First-principles data

Q: What does r2SCAN give for Hf<sub>3</sub>CaN<sub>4</sub> [P6<sub>3</sub>/mmc, No. 194]?
A: The density ρ is 10.72 g cm⁻³, the decomposition energy (negative if stable) is -8 meV per atom, the cohesion energy is 6.92 eV per atom and the total DOS at the Fermi energy is 0.10 per eV per atom.

Task: estimate the r2SCAN result for NiLaGe [P4/nmm, No. 129].
Answer: V/N 21.0 Å3/atom

Q: What does r2SCAN give for MoHf<sub>3</sub>Sc<sub>2</sub>N<sub>6</sub> [C2/m, No. 12]?
A: The V/N is 11.2 Å3/atom.

Task: estimate the r2SCAN+rVV10 result for a (10-2)-oriented AlCa<sub>3</sub>NaAs<sub>2</sub>Se<sub>2</sub> surface [C2/c, No. 15].
Answer: γ<sub>surf</sub> 0.73 J/m²

Q: What does r2SCAN give for the (111) surface of ThNiGe2 [Cmcm] (no spin)?
A: The γ<sub>surf</sub> is 1.28 J/m².

Q: What does r2SCAN+U give for Bi<sub>2</sub>SrO<sub>4</sub> [C2/m, No. 12]?
A: The formation energy is -1.94 eV per atom.

Q: What does r2SCAN give for Mo<sub>8</sub>Nb<sub>12</sub>Sc<sub>2</sub>Pd<sub>7</sub>Se<sub>8</sub>S<sub>32</sub> [R3m, No. 160]?
A: The decomposition energy (negative if stable) is 61 meV per atom and the total DOS at the Fermi energy is 0.27 per eV per atom.

Task: estimate the r2SCAN result for Al<sub>2</sub>OsRu<sub>2</sub>Ti [Cmmm, No. 65].
Answer: density ρ 9.96 g cm⁻³, decomposition energy (negative if stable) 20 meV per atom, cohesion energy 6.16 eV per atom and total DOS at the Fermi energy 0.67 per eV per atom

Q: What does r2SCAN give for NbTa<sub>3</sub>As<sub>4</sub> [Pmm2, No. 25]?
A: The formation energy is -0.68 eV per atom.

Q: What does r2SCAN+U give for a (100)-oriented GeMoO<sub>4</sub> surface [Cmmm, No. 65]?
A: The ionization potential (IP) is 6.01 eV.

Q: What does r2SCAN give for La<sub>4</sub>Ge<sub>2</sub>N [I4/mmm, No. 139]?
A: The V/N is 27.7 Å3/atom.

Q: What does r2SCAN give for the (110) surface of Os4PbSb12 [Im-3]?
A: The γ<sub>surf</sub> is 0.87 J/m².

Q: What does PET-MAD, on structures that it relaxed and DFT didn't give for the (11-20) surface of Y2MgO2Se2 [R-3m] (remark: on (11−20), next to O and Y)?
A: The dissociative adsorption barrier of gas-phase H<sub>2</sub> (MLIP, on MLIP-relaxed structures) is 0.54 eV, the activation energy for H<sub>2</sub>* dissociation (ML potential energies and geometries) is 0.70 eV and the transition-state energy E<sub>TS</sub> for dissociative adsorption of H<sub>2</sub> (ML force field for both relaxation and energies) is 0.54 eV.

Q: What does r2SCAN give for IrRhP [P4/nmm, No. 129]?
A: The V/N is 14.1 Å3/atom.

Q: What does r2SCAN+D4 give for stibioclaudetite (SbAsO<sub>3</sub>)?
A: The density ρ is 5.05 g cm⁻³ and the decomposition energy (negative if stable) is -18 meV per atom.

Q: What does r2SCAN give for Sn<sub>7</sub>Ti<sub>8</sub>CuF<sub>48</sub> [P4/m, No. 83]?
A: The V/N is 17.7 Å3/atom.

Task: estimate the r2SCAN+rVV10 result for K3NaMg6Sn2O12 [C2/m].
Answer: V/N 11.5 Å3/atom

Q: What does r2SCAN give for Al<sub>2</sub>Ir<sub>2</sub>Zr<sub>3</sub>Ho<sub>5</sub> [F-43m, No. 216]?
A: The bulk modulus is 87 GPa.

Task: estimate the r2SCAN result for a (11-2)-oriented GaFe<sub>3</sub>Mn surface [P2<sub>1</sub>/m, No. 11].
Answer: γ<sub>surf</sub> 1.97 J/m²

Task: estimate the r2SCAN result for Al<sub>4</sub>Ir<sub>2</sub>Mn [R-3m, No. 166].
Answer: bulk modulus 168 GPa

Task: estimate the r2SCAN result for Ga<sub>2</sub>Ti<sub>3</sub>B<sub>4</sub> [P-3m1, No. 164].
Answer: formation energy -0.80 eV per atom

Q: What does r2SCAN give for S4O11 [P1]?
A: The V/N is 14.7 Å3/atom.

Q: What does r2SCAN give for CdLuAsSe [Pnma, No. 62]?
A: The electronic part of the relative permittivity at the r²SCAN level is 9.74.

Q: What does r2SCAN+rVV10 give for a (111)-oriented Ba<sub>4</sub>As<sub>2</sub>Te surface [Cc, No. 9] (remark: may be polar)?
A: The γ<sub>surf</sub> is 0.66 J/m².

Q: What does r2SCAN+rVV10 give for NbCuAgKSe<sub>4</sub> [Ama2, No. 40]?
A: The V/N is 27.0 Å3/atom.

Q: What does r2SCAN give for a (21-31)-oriented AlY<sub>3</sub>O<sub>6</sub> surface [R-3, No. 148]?
A: The r2SCAN E<sub>ads</sub>(H<sub>2</sub>, molecular) is -0.18 eV.

Task: estimate the r2SCAN result for CaHf2(CN2)2N2 [R-3m].
Answer: density ρ 5.92 g cm⁻³, decomposition energy (negative if stable) 7 meV per atom and cohesion energy 6.55 eV per atom

Task: estimate the r2SCAN result for Sn<sub>3</sub>Mo<sub>4</sub>Zr<sub>8</sub>CaB<sub>20</sub> [P-3m1, No. 164].
Answer: V/N 12.2 Å3/atom

Task: estimate the r2SCAN result for a (11-23)-oriented GaFe<sub>6</sub> surface [R-3m, No. 166].
Answer: γ<sub>surf</sub> 2.39 J/m²

Task: estimate the r2SCAN result for a neutral Pt vacancy (V<sub>Pt</sub>) in Pt<sub>5</sub>TaSi [P4/mmm, No. 123].
Answer: total magnetic moment difference (cell with one vacancy minus perfect cell) 0.00 μ_B

Task: estimate the r2SCAN+rVV10 result for ZnLaSbTe [P-3m1, No. 164].
Answer: total magnetic moment per atom 0.00 Bohr magnetons per atom

Q: What does r2SCAN give for a (30-31)-oriented Al<sub>3</sub>BiTe<sub>6</sub> surface [P-31c, No. 163]?
A: The γ<sub>surf</sub> is 0.21 J/m².